La2BiO2 [I4/mmm], C substituting for O, 1 in 10 by LDA (remark: doubtful) => ΔE_sub 9.23 eV
MgCdZn2Te4 [Amm2], mercury atom occupying a zinc lattice site, site fraction 1/8 by r2SCAN+SOC (remark: doubtful: it includes the strain energy of another functional's geometry) => ΔE_sub 0.64 eV
monoclinic Cu2SiS3 [Cc], tin atom occupying a silicon lattice site, site fraction 1/6 by HSE06 (remark: doubtful: it includes the strain energy of another functional's geometry) => ΔE_sub 1.00 eV
W3MoS5Te3 [P1], P substituting for S (site 4 of 5), 1 in 10 by r2SCAN+D3(BJ) => ΔE_sub 1.64 eV